Simulation summary

r²SCAN-D4//ωB97X-D3(BJ) gives the entrance complex for the Zn(CH2)(CH3) + NH3 abstraction channel of the gas-phase Zn(CH3)2 + NH2 reaction (multiplicity = 2) (remark: not checked against measurements) an enthalpy change from the free reactants at 298 K of -65.8 kJ/mol.